{"compound": "Hf2S", "space_group": "P-3m1", "system": "(11-20) surface, 8.5 Å film", "method": "HISS+SOC", "work function [eV]": 3.14}
{"compound": "(010) Ti₃Se surface", "space_group": "Cmcm", "system": "t_film = 4.7 Å", "method": "GGA-PBEsol", "work function [eV]": 3.88}